Simulation summary

compound & space group & functional & density [g/cm³] & energy above the lowest-energy combination of other phases [meV per atom] & atomization energy per atom [eV atom⁻¹] & total DOS at the Fermi energy [per eV per atom] & lab value \\
\hline
Y₃MgZn₄ & P4/mmm & r²SCAN+rVV10 & 5.45 & 74 & 3.00 & 0.61 & - \\
Ni3Si & I4/mmm & DFT (r2SCAN) & 8.12 & 47 & 5.05 & 0.50 & Ni3Si (Pm-3m): density = 7.91 g/cm³ (X-ray) \\